Computed values

When the etch step (*Si)SiF3 + HF(g) → *SiH + SiF4(g) (HF breaking the last Si-Si back bond) on Si(111) covered by 1 ML H (one per top Si atom) (1.15 nm² surface cell) is calculated with r²SCAN+rVV10, the new silicon–hydrogen bond length in the product is 1.50 angstrom.